Computed values

LDA predicts that monoclinic intermetallic Ag$_2$CuAl in P2/m has a computed band gap of 0.00 eV.
HSE06 predicts that rhombohedral Sn$_3$Si$_5$ (tin silicide) in R3m has a computed band gap of 0.00 eV.
HSE03 predicts that HfNbW2C4 in Cmmm has a computed band gap of 0.00 eV.
WC predicts that tetragonal intermetallic HfNb$_2$Al in P4/mmm (fixed TaNb$_2$Al cell) has a computed band gap of 0.00 eV.